{"formula": "1T'-WTe2", "sg": "P2_1/m, #11", "case": "freestanding sheet, 4-layer slab", "xc": "r2SCAN+D3(BJ)", "average nearest-neighbour interatomic distance [angstrom]": 2.742, "z_max − z_min of the atomic positions [angstrom]": 25.62, "mean spacing of neighbouring layers [angstrom]": 7.157}
{"formula": "Ti6WIr5", "sg": "Cmmm, #65", "case": "(010) face, 6.4 Å thick film", "xc": "r2SCAN", "average nearest-neighbour interatomic distance [angstrom]": 2.638, "z_max − z_min of the slab's atomic positions [angstrom]": 4.457, "minimum distance between any two atoms [angstrom]": 2.575}